Computed values

[r²SCAN+U] barium nickel oxide (Ba6Ni2O9) in I4/m, #87: D_calc = 5.94 g/cm3, energy relative to the most stable decomposition products = 18 meV/atom
[r²SCAN+U] lithium iron iodide (LiFeI4) in P-42c, #112: magnetic moment per atom = 0.00 μB/atom
[DFT-r2SCAN] YCdGa intermetallic in P63mc, #186: magnetic moment per atom = 0.00 μB/atom
[r²SCAN+rVV10] PaOF3 in R3m, #160: formation enthalpy = -3.90 eV atom⁻¹